First-principles data

PBE0-D3(BJ)//ωB97X-D3(BJ) predicts that the gas-phase dissociative ionization e⁻ + InMe2F → InMeF + CH3⁺ + 2 e⁻ (remark: not checked against measurements) has a thermodynamic threshold energy at 0 K of 12.55 eV.
r²SCAN ΔSCF on r²SCAN+rVV10 geometries gives a C atom (bonded to 2 C and S) of intact adsorbed PhSH on bare Cu(111) surface (θ = 1.14 nm⁻²) (remark: not checked against measurements) a core-level C 1s binding-energy shift (relative to C bonded to 2 C and S in gaseous PhSH, after adding the adsorbate-free surface's work function) of -1.04 eV, an initial-state part of the C 1s shift (relative to C bonded to 2 C and S in gaseous PhSH, after adding the adsorbate-free surface's work function) of 1.46 eV and a final-state (screening) part of the C 1s shift (relative to C bonded to 2 C and S in gaseous PhSH, after adding the adsorbate-free surface's work function) of -2.50 eV.
r²SCAN+rVV10 predicts that MoCl5 adsorbed on a full inhibitor layer of pinacolborane (bound by HBpin + H* → BC6H12O2* + H2; 1.7 per nm²), less one molecule per cell, on amorphous Si3N4 with 4.3 NH2 and 4.3 NH per 100 Å² of surface (simulation cell cross-section 1.16 nm²) (remark: one patch of a glass that a learned potential made; the slab has a lower form) has a d_min(Cl_molecule–H_surface) of 2.38 Å, a d_min(Mo_molecule–N_surface) of 2.34 Å, a z(Mo, precursor) − z(top heavy atom, undisturbed layer) of -2.1 Å and a net molecular charge in the adsorbed state (Bader partitioning) of -0.43 e.
r²SCAN on PBEsol geometries gives W-site Ge impurity at the mixed dislocation (b = 1/2⟨111⟩, character angle 71°) in W (Im-3m, cubic) (b = 1/2⟨111⟩, ξ ∥ ⟨111⟩, (110) glide plane, defect repeated periodically every 8.2 Å along the line) (remark: this method missed its lab check) an E_b to the dislocation, positive if attractive of 1.29 eV.
DFT-PBEsol predicts that randomly distributed substitutional O on N sites in TiN (Fm-3m, cubic) (2.9 defects per 100 lattice sites, i.e. 6% of the N sublattice) has a typical O–O nearest-neighbor distance of 4.48 Å, a typical nearest-neighbor distance from O to N of 2.96 Å, a typical nearest-neighbor distance from O to Ti of 2.18 Å, a typical N–N nearest-neighbor distance of 2.96 Å, a typical nearest-neighbor distance from N to Ti of 2.09 Å and a typical Ti–Ti nearest-neighbor distance of 2.92 Å.
r²SCAN+rVV10 gives a free-standing (112) film of 6 cation layers cut from anatase (I41/amd) TiO2 (in-plane lattice relaxed, with areas as cut, bare) (remark: not checked against measurements) a specific surface energy (mean of both faces) of 1.2 J m-2 and an absolute vacuum-level difference between the two surfaces of 0.00 eV.
PBE0-D3(BJ) gives the gas-phase reaction Si(OMe)3(OAc) → Si(OMe)3 + OAc (remark: not checked against measurements) a bond dissociation enthalpy at 298 K of 496.7 kJ mol⁻¹ and an entropy of reaction at 298 K and 1 bar of 193 J/(mol K).
DFT-r2SCAN predicts that an H atom (neighbours Ga at 1.59 Å (which has 3 O), Ga at 1.82 Å (4 O); nearest O at 2.44 and 2.50 Å; H at 2.21 Å) at an O vacancy holding two H (charge 0; as two H on metals; the missing O was bonded to 1 In and 2 Ga; nearest metals Ga at 2.0 Å, Ga at 2.0 Å, In at 2.4 Å, Zn at 2.9 Å and Zn at 3.0 Å) in InGaZnO4 in the amorphous phase (remark: such values missed their lab check, which had only other elements; a learned potential made the glass) has an electric quadrupole coupling constant C_Q of the ²H nucleus of 0.091 MHz and an asymmetry parameter η of the electric field gradient tensor of 0.12.
harmonic transition-state theory on optB88-vdW//rev-vdW-DF2 predicts that surface decomposition of TaBr2* to TaBr* + Br* on the Al termination of Al3Ta(110) (remark: the same calculation in rev-vdW-DF2 missed its lab check on barriers) has a log10 of the forward rate constant in s⁻¹ at 200 °C of 5.6, a log10 of the forward rate constant in s⁻¹ at 300 °C of 6.7, a log10 of the forward rate constant in s⁻¹ at 400 °C of 7.5 and a common logarithm of the rate constant of the back reaction in s⁻¹ per site, at 300 °C and unit coverages of 10.6.
harmonic transition-state theory on rev-vdW-DF2 predicts that the reaction O2* → 2 O* on Ru(10-15) precovered with 8.9 O per nm² (1.35 nm² cell) (remark: this method missed its lab check on clean surfaces' barriers; the layer rearranges into a higher form than its reference, and a lower one may exist; the search may have missed a lower arrangement of the layer) has a log10 of the forward rate constant in s⁻¹ at 200 °C of 9.1, a log10 of the forward rate constant in s⁻¹ at 300 °C of 9.8, a log10 of the forward rate constant in s⁻¹ at 400 °C of 10.3 and a common logarithm of the rate constant of the back reaction in s⁻¹ per site, at 300 °C and unit coverages of -7.1.
LAK ΔSCF on r²SCAN geometries gives amorphous In-Zn oxide (In:Zn = 1:3) (defect-free) (remark: such values missed their lab check; a learned potential made the glass) a change in the mean binding-energy difference O 1s less Zn 2p (relative to crystalline ZnO, highest of 4 quenched samples) of -0.44 eV and a 1σ spread of the change in the mean binding energy difference (O 1s − Zn 2p) across 4 quenched samples of 0.07 eV.
RPBE//rev-vdW-DF2 predicts that the CH3C(N)NH2 adsorbate on the Al/Co-terminated CoAl(110) facet (remark: the same calculation in rev-vdW-DF2 missed its lab check) has a formation energy relative to CH4(g), NH3(g) and H2(g) of 2.44 eV.
r²SCAN-D4//ωB97X-D3(BJ) gives the gas-phase dissociative ionization e⁻ + SiFBrI → SiFBr + I⁺ + 2 e⁻ (remark: not checked against measurements) a thermodynamic threshold energy at 0 K of 12.03 eV.
r²SCAN+rVV10 predicts that Al2Me6 adsorbed on hydroxylated α-Al2O3(0001), with 15.3 bridging OH per nm² (associative (non-dissociative) adsorption at 0.73 nm⁻²) (remark: partly dissociated, with a bond stretched by over 18%) has a surface deformation energy of 0.53 eV, a distortion energy of the adsorbate, E_dist,ads of 1.70 eV, an E_int between the deformed adsorbate and surface of -3.59 eV and a nonlocal correlation contribution to the adsorption energy (dispersion) of -0.57 eV.
B2GP-PLYP-D3(BJ)//ωB97X-D3(BJ) predicts that the gas-phase electron-impact dissociative ionization Al(OH2) + e⁻ → H2O⁺ + Al + 2e⁻ (remark: not checked against measurements; a structure keeps a stray imaginary mode; the neutral has a lower form) has a thermodynamic threshold energy at 0 K of 12.78 eV.
ωB97M-V/SMD//B3LYP-D4 with 12 explicit outer waters plus a DLPNO-CCSD(T) correction found without them predicts that the aqueous equilibrium [In(H2O)6]³⁺ + CN⁻ ⇌ [In(CN)(H2O)6]²⁺ (ligand, in any protonation state: cyanide) (remark: the same calculation in ωB97M-V/SMD missed its lab check; the method's mean absolute error on like measurements is 2.3 log units) has a binding constant expressed as log10 K at 25 °C of 6.4.